First-principles data

HISS run on V_O with added F near the a-La2O3/a-HfO2 interface, in the amorphous HfO2, 0.5 Å away from interface 1 (remark: one site in one model; shallow levels aren't counted) finished: stable charge state q for any EF in the a-La2O3 gap = 1 e